Compound	Functional	Interface energy [J/m²]
PdSi/Si(100) interface, with interfacial La	r²SCAN	0.58
Ni2Si/Si(111) interface, with interfacial Te	r²SCAN	1.04
LaPd5/Si(100) interface	r²SCAN	-1.08
WC/GaN(10-10) interface	r²SCAN	3.32
Mo5Si3/Ga2AsSb(001) interface	r²SCAN	1.66
RuGa/O-terminated diamond(100) interface	r²SCAN	-1.88
Sc5Si3/Si(111) interface, with interfacial In	r²SCAN	0.59
ScZn/ZnTe(001) interface	r²SCAN	-0.11
VSi2/Si(100) interface, with interfacial Sn	r²SCAN	1.72
Lu/BP(001) interface	r²SCAN	-0.77
SrSi/ZnS(110) interface	r²SCAN	-1.25
Hf3Rh5/4H-SiC(0001) interface	r²SCAN	1.35
SnP3 on BeTe(110)	r²SCAN	0.83
Hf5Sn3 on AlGaN2(000-1)	r²SCAN	0.38
MgLa on 4H-SiC(000-1)	r²SCAN	1.08
ErH2/6H-SiC(0001) interface	r²SCAN	1.62
TaNi2/GaP(100) interface	r²SCAN	0.87
VRh3/Cd2SeTe(001) interface	r²SCAN	0.50
Rh2Sn/O-terminated diamond(111) interface	r²SCAN	-0.88
Y3Si5 on InP(110)	r²SCAN	-0.08
Mg3La on Si(001)	r²SCAN	0.06
Ti2AlC/Si(111) interface	r²SCAN	-0.11
ScAs/GaN(0001) interface	r²SCAN	0.02
Hf5Si3/Si(110) interface, with interfacial W	r²SCAN	0.68